## BaSrZr2O6 (Amm2)
mBJ results
conduction-band effective mass: 0.64 m₀

## ordered Sn$_{0.25}$Si$_{0.75}$O$_2$ (P3)
CHGNet 0.3.0 (machine-learned potential) results
average volume per atom: 18.1 Å³/atom